DFT results

* alpha-NbO₂, N interstitial defect (Nᵢ): DD-RSH-CAM (remark: this charge state isn't settled) distance from the N atom to its nearest neighbour, Nb (charge +3) 2.07 Å, distance from the N atom to its nearest neighbour, Nb (charge +1) 2.05 Å, distance from the N atom to its nearest neighbour, Nb (charge -3) 2.06 Å